First-principles data

With MS-B86bl, we obtain for Mo3Mg (space group No. 223) a volume of 15.8 Å³ per atom.